Compound  Symmetry  Case  Theory  Remark  Result
Ca2 H2 Se1  #139  -  MACE-MPA-0 (machine-learned potential)  without LO-TO splitting  maximum zone-center phonon frequency (no LO-TO splitting) 953 1/cm
Ni1 Sb1 Y1  #194  in the YNiAs lattice  WC  -  density of states within about 0.2 eV of the Fermi energy 0.489 states/eV per atom; largest local spin magnetic moment μ_spin 0.000 Bohr magnetons
TiCu2  P6/mmm  -  EAM (force field)  -  bulk modulus B 103 GPa
Ge1 Se2  #140  in the PbSe2 lattice  r2SCAN meta-GGA  -  average distance from each atom to its closest neighbor 2.670 Å; average nearest-neighbor distance at the 8-coordinate Ge site 3.199 Å
Au1 Ba1 H3  #160  -  DFT (PBEsol)  -  lowest optical-branch frequency at the BZ center (negative for an imaginary mode) 58.04 1/cm; relative permittivity ε_r (electronic contribution, averaged over directions) 6.738; static refractive index n(0) averaged over directions 2.596; birefringence Δn (n_e − n_o) -0.234
ordered In1.5Al0.5S3  #8  at 4 gigapascals  r2SCAN+D3(BJ)  -  volume per atom 20.7 A^3/atom
Ag4 Au2 Nb1 S8 Ta1  #115  under biaxial strain of -3% in the (001) plane  r2SCAN+SOC  -  volume per atom 25.8 A^3/atom
Pd1 Rh1 Sc2  #123  -  DFT-LDA  -  formation energy from the elements -0.96 eV atom⁻¹
Ba1 S1 Sr1 Te1  #160  -  DFT (PBEsol)  -  lowest optical-branch frequency at the BZ center (negative for an imaginary mode) 80.74 1/cm; relative permittivity ε_r (electronic contribution, averaged over directions) 5.787; static refractive index n(0) averaged over directions 2.406; birefringence Δn (n_e − n_o) -0.022
Be1 Ca1 S1 Se1  #156  -  DFT (PBEsol)  -  average electron effective mass 0.29 m₀
Cr1 O2 Sn1  #194  under biaxial strain of -0.75% in the (11-20) plane  r2SCAN meta-GGA  -  volume per atom 13.1 A^3/atom
In2Au2Pd  P-3m1  -  revTPSS  -  density of states within about 0.2 eV of the Fermi energy 0.372 states/eV per atom
Mg3Y2La  P4/mmm  -  r2SCAN meta-GGA  -  bulk modulus B 39 GPa
Ba1 Cu2 O3  #65  -  PBEsol+DMFT  -  maximum PM-phase persistent d-shell moment 0.789 Bohr magnetons; max. instantaneous d moment 0.920 Bohr magnetons
As2 In7 P2 Sb3  #160  -1.2% axial strain in the [0001] direction  PET-OMat-S (machine-learned potential)  -  lowest optical-branch frequency at the BZ center (negative for an imaginary mode) 20.00 1/cm
ordered GeS1.5Se0.5  #6  +2% (100) biaxial strain, out-of-plane dimension fixed  HSE06 hybrid DFT  -  calculated band gap E_g 0.93 eV
Al1 Ti4  #87  in the Zr4Al lattice  r2SCAN meta-GGA  -  direction-averaged ρλ 16.76 10⁻¹⁶ Ω m²; bulk resistivity × MFP, basal plane 19.17 10⁻¹⁶ Ω m²; ρ × λ parallel to the c axis 13.39 10⁻¹⁶ Ω m²
As1 B5 Bi2 P2  #5  at 5 gigapascals  evGW0@r2SCAN  -  calculated band gap E_g 1.54 eV
Mn4GaAl  Cmmm  -  PET-OMat-S (machine-learned potential)  -  Hill shear modulus 107.4 GPa; modulus of elasticity (Hill average) 270.2 GPa; ν (Hill average) 0.258; longitudinal wave speed c_L in a polycrystal 6.606 km s⁻¹; polycrystalline transverse sound velocity 3.773 km s⁻¹; Debye temperature (elastic) 551.2 K
Zr4N  Pm-3m  -  DFT (PBEsol)  -  bulk modulus B 145 GPa
Al1 Pd1 Rh2  #139  -  DFT (PBEsol)  -  volume per atom 13.8 A^3/atom
Mo4 Nb1 Zr1  #164  in the WNbMo4 lattice  DFT (PBEsol)  -  lowest optical-branch frequency at the BZ center (negative for an imaginary mode) 179.4 1/cm
Al1 I4 Li1  #82  under biaxial strain of -1% in the (100) plane  DFT (PBEsol)  -  volume per atom 38.7 A^3/atom
B4 Mo1 Ta2  #71  -  HSE06 hybrid DFT  -  volume per atom 10.0 A^3/atom
Cu2HgBrCl2I  P1  -  HSE06 hybrid DFT  -  volume per atom 28.6 A^3/atom
Ba2 Bi2 O2 S3  #12  -  r2SCAN meta-GGA  -  density ρ 6.061 g/cm3; average distance from each atom to its closest neighbor 2.440 Å; length of lattice vector a 13.70 Å; lattice constant b 4.080 Å; c-axis lattice parameter 9.839 Å; cell angle beta (conventional cell) 125.1 deg
Ba1 In1 Zn3  #107  -  r2SCAN meta-GGA  -  density of states within about 0.2 eV of the Fermi energy 0.549 states/eV per atom
InGa3NSb3  P3m1  -  r2SCAN meta-GGA  -  formation energy from the elements 0.12 eV atom⁻¹
Br1 Cl5 Cs1 Ti1 Tl1  #44  -  r2SCAN meta-GGA  -  volume per atom 29.5 A^3/atom
Fe8 Pd1  #139  -  r2SCAN+rVV10  -  formation energy from the elements -0.03 eV atom⁻¹
cubic CaNbO3  -  -  r2SCAN meta-GGA  -  volume per atom 12.8 A^3/atom
Ga6 In1 Sb7  #160  -  DFT (PBEsol)  -  bulk modulus B 50 GPa